DFT results

Crystal, Space group, System, Theory, Remark, ΘD (elastic) [K], experimental value
Ti2BiAs, R-3m, on the lattice of Zr2BiAs, PBEsol, -, 228.1, -
cubic tungsten carbide, -, -, PET-MAD-S 1.6 (machine-learned potential), -, 432.6, "WC (P-6m2): Debye temperature = 621 K (calorimetric, per gram-atom of alloy, low-temperature heat capacity)"
V2SrO4, Cmcm, cell parameters taken from CaV2O4, r2SCAN, -, 738.5, -
GaMg2N, R-3m, -, LDA, -, 430.0, -
NiBaGe2, Cmcm, cell parameters taken from CaNiGe2, PBEsol, -, 339.4, -
AlGa4B3As8, Pmm2, -, PET-OMat-S (machine-learned potential), -, 389.1, -
Hg2PbZn3S6, P1, cell parameters taken from Zn3CdHg2S6, HSE06, -, 177.9, -
AuCaO2, Cmmm, cell parameters taken from SrAuO2, PBEsol, -, 283.1, -
Cu2Mo2O7, P-1, -, HSE06, -, 266.4, -
Ga4PAsSb2, Amm2, -, SevenNet-0 (machine-learned potential), -, 215.0, -
AgLuCa2Te4, P2/m, -, PBEsol, -, 208.1, -
CuPd7, Fmmm, -, PBEsol, -, 295.6, -
LiSb3O4Br2, Amm2, cell parameters taken from LiSb3O4Cl2, r2SCAN, -, 317.5, -
inverse Heusler CoMn2Si, F-43m, -, PBEsol, -, 566.9, -
NiPtSi4, P21212, -, r2SCAN, -, 437.1, -
Pt4CuAl3, P2/m, -, r2SCAN, -, 310.1, -
Zr2Co3NiSi4, P-4m2, -, LDA, -, 571.2, -
Ga4Rh2Mn, P4/mmm, -, PBEsol, -, 339.2, -
Rb2LiScH6, Fm-3m, -, r2SCAN, -, 332.3, -
Bi2PtCs2, Cmcm, -, r2SCAN, -, 87.67, -
Rb3CsP2F10, Pmm2, -, HSE06, -, 175.6, -
Al2SSeTe, Cm, on the lattice of Ga2SSeTe, PBEsol, -, 246.2, -
LiI, P63/mmc, -, r²SCAN+D3(BJ), -, 201.3, "LiI (rocksalt, Fm-3m): Debye temperature = 178 K (from elastic constants, low-temperature limit)"
ScAsO3, R3m, -, LDA, -, 399.6, -
AlNaTe2, P-3m1, -, PBEsol+D3(BJ), -, 259.1, -
Pd2SeS3, P2_1, -, rVV10, -, 248.0, -
Ru3Al2NiPt4, Amm2, -, PBEsol, -, 388.8, -
CoAl7MoW2, Cm, -, r2SCAN, -, 455.3, -
LiPt2Mn, Fm-3m, -, PBEsol, not the ground state, 297.1, -
GaRhZr, Pnma, -, SevenNet-l3i5 (machine-learned potential), -, 215.7, -
Ag2CdGeS3Se, Cm, -, PBEsol, -, 212.9, -
CsCN, Pmmn, -, r2SCAN, -, 108.3, -